Calculations on a Ga atom (bonded to 5 O; 3.69 Å from the defect) at an O vacancy (charge 0; the missing O was bonded to 1 In, 2 Ga and 1 Zn; nearest metals In at 1.6 Å, Zn at 2.0 Å, Ga at 2.3 Å, Ga at 2.5 Å and Ga at 2.8 Å) in amorphous InGaZnO4 with r2SCAN (remark: not checked against measurements; a learned potential made the glass; with the core hole its sign may differ) yield an initial-state gallium 1s core-electron binding energy minus its mean value in the film without defects of 0.09 eV and a defect-induced initial-state shift in the Ga 1s binding energy of the same atom of 0.03 eV. Calculations on an ordered monolayer of the thiol C10H5F17S (R-SH → RS* + H*, R = 1H,1H,2H,2H-perfluorodecyl, H* on a surface anion) on bare monoclinic HfO2(001) substrate (2.53 molecules per nm², 2 per cell) with rev-vdW-DF2 (remark: this kind of calculation missed its lab check; such changes were mostly too negative) yield a ΔWF upon coating (vacuum-level offset, band bending not included) of 0.01 eV. Calculations on a freestanding 0.7-nm-thick (10-10)-oriented thin film of Ru in P63/mmc (6 atomic layers, both faces Ru-terminated and cut 0.78 Å above the next layer, with 8.7 Cl atoms/nm² adsorbed in an ordered layer on the top face, 300 K, current along [1-210]) with RPBE on rescaled r²SCAN geometries (remark: not checked against measurements; functionals differ widely on its moments; the adsorbed atoms are so close that they probably repel and overlap) yield a ballistic Landauer conductance per width of 12.6 G₀/nm, a conductance per unit cross-section in the ballistic limit of 1.37 ×10¹⁵ S/m², a bulk-normalized ballistic conductance per area of 0.954, a conductivity ratio σ/σ_bulk assuming equal, constant relaxation times of 0.573, a relative contribution of the majority spin channel to the total ballistic conductance of 50 % and a ballistic conductance ratio G/G_clean (same crystallographic direction) of 0.786. Calculations on a Si atom (bonded to N and 3 C; one of 2 alike) of intact adsorbed SiMe3(NHSiMe3) on clean (0001)-oriented α-Al2O3 surface (coverage 0.73 per nm²) with r²SCAN+rVV10 yield a Si-N bond distance of 1.84 Å, a minimum Si–C bond length of 1.85 Å, a maximum Si–C bond length of 1.87 Å and a vertical distance above the highest heavy atom of the adsorbate-free surface of 3.3 Å. Calculations on the removal of one surface atom as Mo(g) on Cl-adsorbed Mo(110) (θ = 7.2 Cl/nm², initially adsorbate-free surface) (0.84 nm² cell) with RPBE//r²SCAN+rVV10 (remark: not checked against measurements; an upper bound) yield an energy of removal at the most favourable site found, using surface ligands where any are needed of 6.22 eV. With transition-state theory on optB88-vdW//r²SCAN+rVV10, we obtain for butanethiol adsorbed on α-cristobalite SiO2(101) surface with 4.9 OCH3 groups per nm² (1.63 nm² cell, gas at 10 Pa) (remark: not checked against measurements) a log10 θeq of the intact molecule at 250 °C, neglecting reactions of -7.8. With detailed balance with unit sticking on optB88-vdW//rev-vdW-DF2, we obtain for SiHI3 surface species on a TaSi2(10-12) slab with silicon termination (remark: the same calculation in rev-vdW-DF2 missed its lab check on binding energies) a log₁₀ of the desorption rate coefficient in s⁻¹ at 200 °C of 9.4, a log₁₀ of the desorption rate coefficient in s⁻¹ at 300 °C of 10.7 and a log₁₀ of the desorption rate coefficient in s⁻¹ at 400 °C of 11.6. With HSE06 on r²SCAN geometries, we obtain for a Ga atom (bonded to 6 O; 3.91 Å from the defect) at interstitial H (charge -1; as H on metal; nearest metals In at 1.8 Å, Ga at 1.9 Å, Ga at 3.2 Å, In at 3.3 Å and Ga at 3.7 Å) in In-Ga-O in the amorphous phase (In:Ga at. ratio 1:2) (remark: such values missed their lab check; a learned potential made the glass; usually not the lowest form at this charge) a C_Q(⁷¹Ga) of -20.6 MHz.